SevenNet-0 (machine-learned potential) predicts that AgAuSn (F-43m) (remark: without LO-TO splitting) has a highest-frequency Γ mode without LO–TO splitting of 111 cm⁻¹.
PBEsol predicts that ZrZnAl₂ (P4/mmm) (remark: without LO-TO splitting) has a highest-frequency Γ mode without LO–TO splitting of 332 cm⁻¹.